Computed values

With r2SCAN+rVV10, we obtain for orthorhombic NaIn₃Se₃ (Pnnm, no. 58) a shear modulus of 15 GPa and a Young's modulus of 40 GPa.
Calculations on tetragonal Ge₂Ru₃O₁₀ (P4̄2₁m, no. 113) with DFT (r2SCAN) yield a shear modulus of 126 GPa and a Young's modulus of 324 GPa.
With r2SCAN+rVV10, we obtain for orthorhombic KYGeS₃ (Pnma, no. 62) a shear modulus of 18 GPa and a Young's modulus of 44 GPa.
Calculations on monoclinic La₈Ni₃CoO₁₆ (C2/m, no. 12) with r2SCAN+U yield a shear modulus of 51 GPa and a Young's modulus of 137 GPa.
Calculations on triclinic VO[BO₂F(OH)] (P1̄, no. 2) with r2SCAN+U+rVV10 yield a shear modulus of 24 GPa and a Young's modulus of 56 GPa.
With DFT (r2SCAN), we obtain for LiYCo12Ni8AlB6 (F-43m) a shear modulus of 95 GPa and a Young's modulus of 248 GPa.
With DFT (r2SCAN), we obtain for MoGa2 (Fddd) a shear modulus of 67 GPa and a Young's modulus of 176 GPa.
With DFT (r2SCAN), we obtain for rhombohedral KScZrTaN₄ (R3m, no. 160) a shear modulus of 108 GPa and a Young's modulus of 266 GPa.
With DFT (r2SCAN), we obtain for tetragonal Mg₄Ti₁₅ReN₂₀ (P4/m, no. 83) a shear modulus of 196 GPa and a Young's modulus of 475 GPa.
Calculations on orthorhombic KHg₂InS₄ (I222, no. 23) with DFT (r2SCAN) yield a shear modulus of 11 GPa and a Young's modulus of 28 GPa.
Calculations on orthorhombic NiPd₂Si₃ (Pnma, no. 62) with DFT (r2SCAN) yield a shear modulus of 73 GPa and a Young's modulus of 192 GPa.
Calculations on monoclinic CoAlTe (C2/m, no. 12) with r2SCAN+rVV10 yield a shear modulus of 21 GPa and a Young's modulus of 53 GPa.